DFT results

Br2/(2×2)-O/Ru(0001) with a quarter monolayer of hcp-site O, coverage 0.99 per nm², reacted: split into 2 × Br (on Ru), 1 Br-Br bond opened
functional: r2SCAN+rVV10
shortest bond from adsorbate Br to surface Ru: 2.58 Å